MACE-MPA-0 (machine-learned potential) gives trigonal KAgRuCl₆ (space group P312) a Voigt–Reuss–Hill shear modulus of 3.78 GPa, an E_Hill of 10.23 GPa, a C11 of 23.92 GPa, a C12 of 14.72 GPa, a C13 of 7.02 GPa and a C33 of 11.55 GPa.
r2SCAN+D3(BJ) predicts that tetragonal CSe₂ (carbon diselenide) (space group P4₂/mnm) has a Voigt–Reuss–Hill shear modulus of 2.11 GPa, an E_Hill of 5.58 GPa, a C11 of 6.29 GPa, a C12 of 3.93 GPa and a C13 of 5.50 GPa.
MACE-MPA-0 (machine-learned potential) predicts that rhombohedral Au₃TaS₃Te (space group R3m) has a Voigt–Reuss–Hill shear modulus of 8.43 GPa, an E_Hill of 22.12 GPa, a C11 of 32.04 GPa, a C12 of 10.71 GPa, a C13 of 15.78 GPa and a C33 of 26.96 GPa.
Stillinger-Weber (force field) predicts that rhombohedral ordered CdS₀.₂₅Te₀.₇₅ (space group R3m) has a Voigt–Reuss–Hill shear modulus of 23.10 GPa, an E_Hill of 59.47 GPa, a C11 of 79.48 GPa, a C12 of 31.54 GPa, a C13 of 28.54 GPa and a C33 of 83.55 GPa.
SevenNet-0 (machine-learned potential) gives tetragonal Nd₂MnO₄ (space group I4/mmm) a Voigt–Reuss–Hill shear modulus of 47.84 GPa, an E_Hill of 126.9 GPa, a C11 of 223.4 GPa, a C12 of 139.8 GPa, a C13 of 54.66 GPa and a C33 of 182.3 GPa.
SevenNet-l3i5 (machine-learned potential) predicts that tetragonal K₂NaGeOF₅ (space group I4mm) has a Voigt–Reuss–Hill shear modulus of 21.90 GPa, an E_Hill of 54.91 GPa, a C11 of 71.54 GPa, a C12 of 29.00 GPa, a C13 of 24.04 GPa and a C33 of 46.66 GPa.
MACE-MPA-0 (machine-learned potential) gives ScAl2BP4 (space group Imm2) a Voigt–Reuss–Hill shear modulus of 15.23 GPa, an E_Hill of 42.36 GPa, a VRH Poisson's ratio of 0.391, a longitudinal wave speed c_L in a polycrystal of 5.756 km/s, a transverse acoustic velocity v_T in polycrystalline form of 2.434 km/s and a Θ_D (elastic) of 307.8 K.
EAM (force field) predicts that rhombohedral Co₄Pd (space group R3̄m) has a Voigt–Reuss–Hill shear modulus of 59.05 GPa, an E_Hill of 159.5 GPa, a C11 of 275.4 GPa, a C12 of 135.6 GPa, a C13 of 118.6 GPa and a C33 of 301.9 GPa.